DFT results

| compound | space group | experiment | method | calculated band gap [eV] |
|---|---|---|---|---|
| tetragonal F4Te | P4_1, No. 76 | - | HSE | 5.92 |
| RuPoBr6 | P-1 | - | r²SCAN+rVV10 | 0.00 |
| triclinic Cl7IS | P1, No. 1 | - | HSE06+D3 | 2.97 |
| cubic GeSe | P2_13, No. 198 | GeSe (orthorhombic, Pnma): band gap 1.16 eV | HSE | 1.62 |